hafnium(III) nitride (space group Fm-3m), solute Fe atoms, chemical-potential range limited by precipitation of the pure elements or by vacancies forming spontaneously, without other compounds as competing phases
functional: PBEsol on r2SCAN geometries
remark: the same calculation in r2SCAN missed its lab check
equilibrium activation energy of diffusion by Hf vacancies, from its most stable site (Hf-rich): 5.33 eV
equilibrium activation energy of diffusion by N vacancies, from its most stable site (Hf-rich): 2.64 eV
equilibrium activation energy of diffusion by Hf vacancies, from its most stable site (N-rich): 3.12 eV
equilibrium activation energy of diffusion by N vacancies, from its most stable site (N-rich): 8.01 eV

hafnium diboride (space group P6/mmm), solute Mn atoms, chemical-potential range limited by precipitation of the pure elements or by vacancies forming spontaneously, without other compounds as competing phases
functional: PBEsol on r2SCAN geometries
remark: the same calculation in r2SCAN missed its lab check; may not be converged with the cell's size; this route is in doubt
equilibrium activation energy of diffusion by Hf vacancies, from its most stable site (Hf-rich): 10.55 eV
equilibrium activation energy of diffusion by Hf vacancies, from its most stable site (B-rich): 7.31 eV